Computed values

formula  space group  case  experimental value  functional  calculated band gap [eV]
SC16 GaAs  Pa-3  +1% uniaxial strain along [001]  unstrained GaAs (zincblende, F-43m): band gap = 1.42 eV (298 K)  DFT-LDA  0.00
rhombohedral Sr₂BN₂Cl  R-3m  keeping the Sr₂BN₂Br lattice  -  BEEF-vdW  2.48
monoclinic Ag₂CaCl₄  C2/m  -  -  DD-RSH-CAM  5.75
ZrW2MoSi8  Pmmm  -  -  HSE06 hybrid DFT  0.00